Within MPB, on r2SCAN with the gap of HSE06, orthorhombic ZnAl2As2Te (Pmn2_1, no. 31) is found to have a smallest centre-to-centre separation of a waveguide pair at λ = 633 nm of 531 nm.

Within MPB, on r2SCAN with the gap of HSE06, orthorhombic BaTiO3 (Amm2, no. 38) is found to have a smallest centre-to-centre separation of a waveguide pair at λ = 633 nm of 857 nm.

monoclinic AgBiO2 (P2_1/m, no. 11) was studied in MPB, on r2SCAN with the gap of HSE06, where its smallest centre-to-centre separation of a waveguide pair at λ = 633 nm equals 712 nm.

orthorhombic NbON (Pca2_1, no. 29) was studied in MPB, on r2SCAN+rVV10 with the gap of HSE06, where its smallest centre-to-centre separation of a waveguide pair at λ = 633 nm equals 508 nm.

Within MPB, on r2SCAN with the gap of HSE06, rhombohedral BaLaNb2O3N3 (R3, no. 146) is found to have a smallest centre-to-centre separation of a waveguide pair at λ = 633 nm of 391 nm.

Within MPB, on r2SCAN with the gap of HSE06, triclinic La4HfTiNb2O6N6 (P1, no. 1) (gap: HSE06, wavelength: 633, height: 127) is found to have a smallest centre-to-centre separation of a waveguide pair at λ = 633 nm of 582 nm.

Within MPB, on r2SCAN+rVV10 with the gap of HSE06, trigonal HgAsO3 (P-31m, no. 162) is found to have a smallest centre-to-centre separation of a waveguide pair at λ = 633 nm of 917 nm.

Within MPB, on r2SCAN with the gap of HSE06, beta-Bi2O3 is found to have a smallest centre-to-centre separation of a waveguide pair at λ = 633 nm of 754 nm.

ilmenite ZnSnO3 was studied in MPB, on r2SCAN with the gap of HSE06, where its smallest centre-to-centre separation of a waveguide pair at λ = 633 nm equals 1133 nm.

Within MPB, on r2SCAN+rVV10 with the gap of HSE06, rhombohedral AuTaO3 (R3c, no. 161) is found to have a smallest centre-to-centre separation of a waveguide pair at λ = 633 nm of 649 nm.